First-principles data

At the BEEF-vdW on rev-vdW-DF2 geometries level, an ordered monolayer of the amine C8H19N (R-NH2 → RNH2*, R = octyl) on bare CoSi2(111), ending in a Si-Co-Si trilayer (remark: this kind of calculation missed its lab check; at one density or more, not every molecule is bonded to the surface) shows an energetically most favorable coverage on a per-molecule basis (out of 3.28, 4.1 and 5.47) of 3.28 molecules/nm². According to r2SCAN on HSE06 geometries, an In substitutional on Sn (In_Sn) in cassiterite (tin dioxide) (charge +1, spin 1, about C2v symmetry, nucleus: Sn with 6 O at 2.06 to 2.07 Å, 3.73 Å from the atom with the most spin, mean of 2 alike) (remark: the isotropic part lacks core polarization) has an isotropic ¹¹⁹Sn hyperfine coupling constant A_iso of 11.5 MHz and an axial component b of the tin-119 hyperfine tensor (A∥ = A_iso + 2b) of -0.23 MHz. According to r2SCAN+rVV10 on rescaled rev-vdW-DF2 geometries, S diffusion into the Si-terminated (112) surface of tetragonal WSi2 (1.2 S/nm², most stable site at depth ≤ 2.15 Å → most stable site at 2.15–4.3 Å depth) (remark: not checked against measurements; metastable, as a structure with a displaced host atom lies over 1 eV lower; a lower route may have been missed; the saddle leads to a state with a displaced host atom; not the effective barrier, as the route passes a lower minimum that would trap the atom) has a transition-state energy relative to the initial state, excluding zero-point energy of 2.26 eV. According to PW6B95-D3(BJ)//ωB97X-D3(BJ), the reactant-complex minimum on the gas-phase potential energy surface for the oxidative addition W(CO)5 + H2S → WH(SH)(CO)5 (spin-zero state) (remark: not checked against measurements) has a ΔH(298 K) relative to separated reactants of -108.4 kJ/mol.